Calculated properties

## gaseous MoCp2(NH2)2, name: diamidobis(cyclopentadienyl)molybdenum
ωB97X-D3(BJ) results
angle N-Mo-N: 76 deg